First-principles data

When the SiH$_{4}$(a) + Br(a) → SiH$_{3}$(a) + HBr(a) step on the Si termination of TiSi(210) (axis lengths b < c < a) is calculated with harmonic transition-state theory on optB88-vdW//rev-vdW-DF2 (remark: the same calculation in rev-vdW-DF2 missed its lab check on barriers; only an estimate, as no saddle converged), the log10 of the forward rate constant in s⁻¹ (200 °C, per site at unit coverages) is -1.4, the log10 of the forward rate constant in s⁻¹ (300 °C, per site at unit coverages) is 1.4, the log10 of the forward rate constant in s⁻¹ (400 °C, per site at unit coverages) is 3.3 and the log10 of the backward rate constant in s⁻¹ (300 °C, per site at unit coverages) is 11.8.
We ran HSE06 ΔSCF on r2SCAN+rVV10 geometries on a Si atom (bonded to 2 H and Si, and to O of the surface) of intact adsorbed Si2H6 on hydroxylated monoclinic HfO$_{2}$ (-111) facet with 2.3 terminal OH and 2.3 μ-OH groups per nm² (coverage 0.76 per nm²) (remark: not checked against measurements) and found that its core-level Si 2p3/2 binding-energy shift (relative to Si bonded to 3 H and Si in gaseous Si2H6) is -0.78 eV.
We ran r2SCAN+rVV10 on Al(CH3)3 on a clean Cu$_{2}$O(111) slab (coverage 0.81 per nm², intact) (remark: at best metastable, as a reacted form is lower in r2SCAN+rVV10) and found that its net Bader charge on the adsorbate is 0.33 e and its vacuum level shift on adsorption is -0.03 eV.
When monoclinic (P21/c) ZrO$_{2}$ with Nb on 12.5% of cation sites and N on 6.25% of anion sites (stress-free, one quasi-random Zr28Nb4O60N4 cell) is calculated with DFT (r2SCAN), the mean static permittivity (at fixed strain) is 22.4, the lowest principal static permittivity (at fixed strain) is 17.6, the middle principal static permittivity (at fixed strain) is 24.1 and the highest principal static permittivity (at fixed strain) is 25.6.
We ran DFT (r2SCAN) on cleavage along a (111) plane doped with Fe at Cu sites in Cu in Fm-3m (4.52 Fe per nm² or 1 per 4 primitive cells of the plane, neutral cell, cut between atomic planes 2.06 Å apart, with Fe on the relaxed surface after cleaving) and found that its Bader charge of Fe is 0.37 e, its shortest Fe-Cu distance is 2.527 Å, its height of Fe above the outermost host atom is 0.03 Å and its magnetic moment of Fe is 3.03 μB.
When the reaction Ru(PF2)(PF3)2* → Ru(PF3)2* + PF2* on Ru(0001) is calculated with rev-vdW-DF2 (remark: this method puts whole depositions too far uphill), the reaction energy (each species adsorbed separately) is 0.26 eV.
When the 24 Ga atoms in amorphous InGaZnO4 (cooled at 3 K/ps) (defect-free, quenched sample 8) is calculated with HSE06 on r2SCAN geometries (remark: such values missed their lab check; a learned potential made the glass), the mean size of the quadrupole coupling C_Q of ⁷¹Ga (over all) is 15.2 MHz, the mean size of the quadrupole coupling C_Q of ⁷¹Ga (over the 16 bonded to 4 O) is 16.4 MHz and the mean size of the quadrupole coupling C_Q of ⁷¹Ga (over the 7 bonded to 5 O) is 12.8 MHz.
When an O vacancy near the interface of amorphous Al2O3 on amorphous InGaZnO4 (1.6 Å into the amorphous InGaZnO4 from interface 2, total charge 0, reaction: the O vacancy + H2 → 2 H on its cations) is calculated with HSE06 + transition-state theory with a kT/h prefactor (remark: one path at one site in one model; not checked against measurements), the log10 of the zero-point-corrected forward rate per second (at 125 °C) is -2.5, the log10 of the zero-point-corrected forward rate per second (at 400 °C) is 4.0, the log10 of the zero-point-corrected reverse rate per second (at 125 °C) is 1.5 and the log10 of the zero-point-corrected reverse rate per second (at 400 °C) is 6.4.